Simulation summary

## first transition state in the aqueous cleavage of the B-O bond of B(OH)2-OSi(OH)3 (a cluster model of borosilicate glass) by HF2⁻, 1 further explicit water, etchant at 1 mol/L, associative path; at this point: B-F forms and H transfer
B3LYP-D4/C-PCM results
B–O_LG distance (LG: leaving group): 1.395 Å
magnitude of the unstable-mode frequency: 277 cm-1
B-F distance (forming bond): 1.935 Å
∠(forming bond, bond to LG): 99 degrees

## third transition state in the aqueous cleavage of the B-O bond of B(OH)2-OSi(OH)3 (a cluster model of borosilicate glass) by acid hydrolysis with H3O⁺, 4 further explicit waters, etchant at 1 mol/L, associative path; at this point: B-O breaks and H transfer
B3LYP-D4/C-PCM results
B–O_LG distance (LG: leaving group): 1.856 Å
magnitude of the unstable-mode frequency: 198 cm-1

## the fourth transition state in the aqueous cleavage of the B-O bond of B(OH)2-OSi(OH)3 (a cluster model of borosilicate glass) by water, 2 further explicit waters, in pure water, associative path; at this point: B-O breaks and H transfer
B3LYP-D4/C-PCM results
B–O_LG distance (LG: leaving group): 1.615 Å
magnitude of the unstable-mode frequency: 546 cm-1